Calculations on Ba2ZnAl (space group #44) (biaxial ε∥ = -2.25%, (100) plane) with r2SCAN+SOC (remark: doubtful: the k-mesh, or the interpolation on it, may be too coarse) yield a density of states within about 0.2 eV of the Fermi energy of 0.790 states/eV per atom and an average Fermi velocity of 3.753 10⁵ m/s.
With PBEsol, we obtain for Mg2ZrAu2Ga2 (space group #166) a density of states within about 0.2 eV of the Fermi energy of 0.408 states/eV per atom.
Calculations on Ti5Ta (space group #38) with LDA yield a density of states within about 0.2 eV of the Fermi energy of 1.471 states/eV per atom.
Calculations on TiMoCo (space group P3m1) with mBEEF yield a density of states within about 0.2 eV of the Fermi energy of 1.181 states/eV per atom, an average Fermi velocity of 2.467 10⁵ m/s, a spin polarisation of the electronic states near the Fermi level of 3.59 % and a largest on-site spin moment of 1.602 μB.
With HSE06, we obtain for HfMoNb (space group I4mm) a density of states within about 0.2 eV of the Fermi energy of 0.929 states/eV per atom and an average Fermi velocity of 4.742 10⁵ m/s.
With LDA, we obtain for ZrPdGe (space group #187) a density of states within about 0.2 eV of the Fermi energy of 0.464 states/eV per atom and an average Fermi velocity of 4.496 10⁵ m/s.
Calculations on Fe2Mn7 (space group #189) with optPBE-vdW yield a density of states within about 0.2 eV of the Fermi energy of 1.373 states/eV per atom.
With PBEsol, we obtain for Sc2PSe (space group #59) (+1.5% biaxial (001) strain at constant perpendicular cell length) a density of states within about 0.2 eV of the Fermi energy of 0.346 states/eV per atom, an energy difference ΔE with respect to the unstrained lattice of 6.126 meV per atom and an avg. in-plane stress (+ = tension) of 3.299 GPa.